Calculated properties

Formula, Functional, Remark, Result
Al0.57Ti0.29Hf0.14O1.715 glass, r2SCAN+rVV10, a learned potential made the glass, average Z*(Al) 3.04 e; average Z*(Hf) 4.92 e; average Z*(O) -2.17 e; average Z*(Ti) 4.52 e
Sn0.67Ga0.19Zn0.14O1.765 glass, r2SCAN+rVV10, a learned potential made the glass, average Z*(Ga) 3.06 e; average Z*(O) -2.07 e; average Z*(Sn) 4.11 e; average Z*(Zn) 2.25 e
Si0.51B0.25Zr0.24OxNy glass (N/(N+O) = 0.24), r2SCAN+rVV10, a learned potential made the glass, average Z*(B) 2.21 e; average Z*(N) -2.24 e; average Z*(O) -1.95 e; average Z*(Si) 3.37 e; average Z*(Zr) 4.56 e
Al0.54Hf0.26Si0.12Y0.08O1.69 glass, r2SCAN+rVV10, a learned potential made the glass, average Z*(Al) 2.90 e; average Z*(Hf) 4.62 e; average Z*(O) -2.05 e; average Z*(Si) 3.33 e; average Z*(Y) 3.77 e
SiOxNy glass (N/(N+O) = 0.17), r2SCAN+rVV10, a learned potential made the glass; the cells have voids, average Z*(N) -1.98 e; average Z*(O) -1.68 e; average Z*(Si) 3.20 e
S57Sb43 glass, r2SCAN+rVV10, a learned potential made the glass, average Z*(S) -2.17 e; average Z*(Sb) 2.86 e
amorphous Al46Hf32Si22 oxide, r2SCAN+rVV10, a learned potential made the glass, average Z*(Al) 2.88 e; average Z*(Hf) 4.54 e; average Z*(O) -2.00 e; average Z*(Si) 3.39 e
Ta0.6La0.23Al0.17O2.1 glass, r2SCAN+rVV10, a learned potential made the glass, average Z*(Al) 3.15 e; average Z*(La) 4.39 e; average Z*(O) -2.34 e; average Z*(Ta) 5.63 e
Ta0.85La0.15O2.35 glass, r2SCAN+rVV10, a learned potential made the glass, average Z*(La) 4.52 e; average Z*(O) -2.44 e; average Z*(Ta) 5.94 e
Al0.42Hf0.36Y0.22O1.68 glass, r2SCAN+rVV10, a learned potential made the glass, average Z*(Al) 2.88 e; average Z*(Hf) 4.69 e; average Z*(O) -2.22 e; average Z*(Y) 3.74 e
Sn0.56Zn0.23In0.21O1.665 glass, r2SCAN+rVV10, a learned potential made the glass, average Z*(In) 3.32 e; average Z*(O) -2.07 e; average Z*(Sn) 4.01 e; average Z*(Zn) 2.20 e
amorphous Hf92La8 oxide, r2SCAN+rVV10, a learned potential made the glass, average Z*(Hf) 4.98 e; average Z*(La) 4.36 e; average Z*(O) -2.51 e
Ga0.38Sn0.33In0.29O1.665 glass, r2SCAN+rVV10, a learned potential made the glass, average Z*(Ga) 3.04 e; average Z*(In) 3.30 e; average Z*(O) -2.06 e; average Z*(Sn) 3.99 e
amorphous Si18Ge13Se47Te22, r2SCAN+rVV10, a learned potential made the glass, average Z*(Ge) 2.12 e; average Z*(Se) -1.33 e; average Z*(Si) 2.35 e; average Z*(Te) -0.36 e
Al0.8Ge0.2O1.6 glass, r2SCAN+rVV10, a learned potential made the glass, average Z*(Al) 2.83 e; average Z*(Ge) 3.35 e; average Z*(O) -1.83 e
Hf0.48La0.29Al0.23O1.74 glass, r2SCAN+rVV10, a learned potential made the glass, average Z*(Al) 2.83 e; average Z*(Hf) 4.71 e; average Z*(La) 4.17 e; average Z*(O) -2.37 e